Calculated properties

crystal  symmetry  system  theory  remark  result
NaRa2O6Cl  Fm-3m  -  r2SCAN+D3(BJ)  -  formation energy -1.38 eV per atom
Ba2CaBi2  P-3m1  -  HSE06 hybrid DFT  -  calculated E_g 0.42 eV
ordered In1.5Al0.5Se3  R3  +1.5% biaxial strain in the (0001) plane  HSE06 hybrid DFT  -  calculated lowest direct band-gap energy E_dir 0.557 eV
CuAl4GaO8  R3m  -  DFT (PBEsol)  without LO-TO splitting  highest-frequency Γ mode without LO–TO splitting 769 cm^-1
ordered Sn0.25Ge0.75  R-3m  +1% uniaxial strain along [11-20]  GFN1-xTB (tight binding)  -  elastic strain energy 0.552 meV/atom; applied uniaxial stress (σ > 0 for tension) 0.634 GPa
TaMo7  P4/mmm  -  SevenNet-0 (machine-learned potential)  -  wavenumber of the lowest-lying optical phonon at the Brillouin zone centre (negative if imaginary) -72.10 cm^-1
MgWS4  P2/c  -4.5% biaxial strain in the (100) plane, other dimensions held  PET-MAD-S 1.6 (machine-learned potential)  -  wavenumber of the lowest-lying optical phonon at the Brillouin zone centre (negative if imaginary) 55.54 cm^-1
SrHfO3  R-3c  -  MACE-MPA-0+D3(BJ) (machine-learned potential)  -  V/N 13.7 Å3/atom